Simulation summary

[r2SCAN+rVV10] FKO2Se (P21/m): net magnetic moment μ = 0.0 Bohr magnetons per atom
[r2SCAN meta-GGA] Heusler Co2GeMn: bulk modulus K = 213 GPa
[r2SCAN, harmonic] AlCeNi (P-62m): upper limit of the r2SCAN phonon spectrum = 343 cm-1, lowest r2SCAN vibrational frequency among modes that double the unit cell (negative for an imaginary mode) = 61 cm-1, upper-to-lower edge frequency ratio of the lowest phonon band gap (r2SCAN, 1 if no gap) = 1.1, square root of the one-axis MSD of nickel atoms at 0 K calculated with the r²SCAN functional = 0.0485 angstrom, Ni phonon band center from r2SCAN = 133 cm-1, mean force constant of Ni (r2SCAN) = 66 N/m
[GGA-PBEsol] Br3La4P2 (P-3m1): Allen–Dynes logarithmic average frequency = 12.4 meV, London penetration depth λL in the clean limit = 87 nm, ξ0 (clean limit) = 1423 nm, product λ⟨ω²⟩ of EPC constant and mean square phonon frequency = 108 meV²
[phonons at Γ and the response to a field (r2SCAN+rVV10)] ordered CdTe0.2Se0.8 (P3m1): εs (AMSET input) = 9.9, effective POP energy = 24 meV
[mBJ] Ag2GeHgSe3Te (Cm): calculated mBJ band gap indirectness (E_dir − Eg) = 0.00 eV
[r2SCAN+rVV10] Mo9NiSi6 (Cm): net magnetic moment μ = 0.0 Bohr magnetons per atom
[derived from Berry phases for the Born charges (r2SCAN+U)] LuO6V2 (P-1): largest principal Born effective charge of V = 6.58 e
[r2SCAN meta-GGA] NiMnO2(OH) (Cmc21): net magnetic moment μ = 0.0 Bohr magnetons per atom
[Boltzmann equation in r2SCAN] CFLa2 (R-3m) (remark: without scattering by electrons; metallic, and in good metals electrons carry most of the heat; the lattice part leaves out scattering by electrons, so may be too high): κL anisotropy (max/min) at 300 K from the r²SCAN phonon BTE = 3.96, r2SCAN BTE phonon thermal conductivity κph in the direction of poorest heat conduction at 300 K = 1.69 W m⁻¹ K⁻¹, lattice thermal conductivity (κxx + κyy + κzz)/3 at 300 K in r2SCAN = 5.01 W m⁻¹ K⁻¹
[r2SCAN+rVV10] AsGePZn (I212121): calculated density = 4.84 g/cm3, ΔE vs. competing phases = 7 meV per atom, cohesive energy (E_coh) = 3.33 eV/atom
[r2SCAN meta-GGA] Ce2Tc (I4/mmm): net magnetic moment μ = 0.0 Bohr magnetons per atom
[the RPA on the bulk modulus (on r2SCAN's orbitals)] AlGaTe3 (Cc): RPA bulk modulus = 31 GPa
[HSE06 hybrid DFT] PbS4Tm2 (Pnma): volume = 24 Å^3/atom
[r2SCAN+rVV10] AsSe2 (P21), (2 5 -2)-oriented surface: surface energy = 0.3 J/m2
[r2SCAN, quasi-harmonic to first order] O9Sb4Zn (P2/c): direction-averaged linear expansion coefficient αL(300 K) computed with the r2SCAN functional = 5.4 ppm/K, mean linear CTE (300–1000 K, r2SCAN) = 6.6 ppm/K, average Grüneisen parameter at 300 K (r2SCAN) = 0.59, thermal pressure coefficient αK_T at 300 K calculated with r²SCAN = 1.42 MPa/K, r2SCAN lattice thermal expansion coefficient (1/a)(da/dT) at 300 K = -13.0 ppm/K, linear thermal expansion coefficient along the b axis at 300 K (r2SCAN) = 16.5 ppm/K
[r2SCANh] BiN9 (P-1): net magnetic moment μ = 0.0 Bohr magnetons per atom
[r2SCAN meta-GGA] Ag2BaZn3 (P6/mmm), (10-10)-oriented surface: surface energy = 0.6 J/m2
[r2SCAN meta-GGA] O4ThTi (I41/amd): lattice thermal conductivity along the most conductive direction at 300 K (BTE, r2SCAN) = 10.27 W m⁻¹ K⁻¹
[r2SCAN meta-GGA] Ba3NiO4 (Pbam): calculated density = 6.12 g/cm3, ΔE vs. competing phases = 183 meV per atom, cohesive energy (E_coh) = 4.98 eV/atom
[r2SCAN meta-GGA] half-Heusler HfNiSn: net magnetic moment μ = 0.0 Bohr magnetons per atom
[HSE06 hybrid DFT] tetrarooseveltite (AsBiO4): calculated direct band gap = 4.58 eV, calculated density = 7.62 g/cm3, ΔE vs. competing phases = 17 meV per atom; vs measured: density = 7.64 g/cm³ (tetrarooseveltite, scheelite type, from X-ray cell)
[r2SCAN+rVV10] AgHg2InSe4 (Cm), (001) surface: surface energy = 0.4 J/m2
[r2SCAN meta-GGA] S2Sc3Te2 (C2/m): volume = 24 Å^3/atom
[r2SCAN meta-GGA] AlGe6Sm2 (C2/m) (remark: 4f moments left out): net magnetic moment μ = 0.0 Bohr magnetons per atom
[r2SCAN meta-GGA] In3Mg2Y (Pmmm), spin-orbit: if heavy: logarithmic average phonon frequency ω_log in r2SCAN, including any spin-orbit correction = 9.3 meV, clean-limit London penetration depth (r2SCAN, with any spin-orbit correction) = 47 nm, intrinsic coherence length ξ0 (r²SCAN, SOC-corrected where applicable) = 579 nm, relative width of the superconducting gap distribution on the Fermi surface in r2SCAN, with any spin-orbit coupling correction = 117 %, λ⟨ω²⟩ (r2SCAN, with any SOC correction) = 86 meV²
[r2SCAN meta-GGA] Cd2MgS3 (Cmc21): volume = 24 Å^3/atom
[r2SCAN+rVV10] Ag2BeSe4Sn (I-4), temperature: 300, grain: 20: lattice thermal conductivity along [001] at 300 K obtained by solving the BTE with r2SCAN force constants = 0.58 W m⁻¹ K⁻¹
[r2SCAN+rVV10] CCsF3O (P21/c), (1 0 0)-oriented surface: surface energy = 0.2 J/m2
[HSEsol] Al2As4Ba3 (Pnma): ΔEf = -1.1 eV/atom
[r2SCAN meta-GGA] ordered Cd0.25Zn0.75S (P-43m): lattice thermal conductivity along the most conductive direction at 300 K (BTE, r2SCAN) = 14.97 W m⁻¹ K⁻¹
[r2SCAN meta-GGA] Fe3Pd8 (I4/mmm): shear modulus G = 64 GPa, E = 171 GPa